formula  space group  case  theory  lattice constant a [Å]  lattice constant b [Å]  lattice constant c [Å]  density [g/cm³]  mean distance to the nearest neighbour [Å]  shortest distance from Ga to its first shell of neighbours [Å]
ordered In0.125Ga0.75Al0.125N  No. 8  -1.5% uniaxial strain parallel to [100]  PBEsol  21.37  3.222  5.584  5.995  1.935  1.892